DFT results

FeIr4 (I4/m) by r2SCAN with spin-orbit coupling, self-consistent => magnetic anisotropy constant K (r²SCAN, self-consistent) 2.10 MJ/m³, magnetocrystalline anisotropy energy per magnetic site in r2SCAN with self-consistent spin-orbit coupling 0.907 meV
monoclinic BaSe₄SiSr (P2₁/m) by diffusion Monte Carlo on cohesion (with LDA's fixed nodes, against r2SCAN+rVV10) => ΔE_coh (DMC − DFT) -0.11 eV atom⁻¹
(211)-oriented cubic NbTaTc₂ surface (Fm-3m) by DFT (r2SCAN) => surface energy per unit area 3.24 J m⁻²
tetragonal MoO₆Sc₂ (P4₂/mnm) by DFT (r2SCAN) => average potential for lithium uptake down to 0.05 V 1.65 V, specific capacity for lithium down to 0.05 V 571 mAh/g, ΔV/V (Li half-cell, discharged to 0.05 V) 37 %